Calculated properties

When a H$_{i}$ center in InGeTe$_3$ in R$\bar{3}$ is calculated with HSE, the ε(-/+) − E$_v$ is 0.96 eV and the E$_c$ − ε(-/+) is 0.19 eV.